At the ωB97M-V//ωB97X-D3(BJ) level, the gas-phase dissociative electron attachment e⁻ + SiH2(iBu) → SiH2⁻ + iBu (remark: not checked against measurements) shows a thermochemical threshold Eth(0 K) of 1.55 eV.